| Formula | Symmetry | Case | Theory | Calculated smallest direct gap [eV] |
|---|---|---|---|---|
| Cl5 Ga1 H2 | #1 | - | HSE06+D3 | 5.994 |
| Sn1 Te3 Th1 | #11 | - | r²SCAN | 0.857 |
| Cd2GeO4 (cadmium orthogermanate) | #55 | - | HSE | 2.209 |
| Mg2Pb3S3Se2 | Imm2 | at 8 GPa | HSE | 0.919 |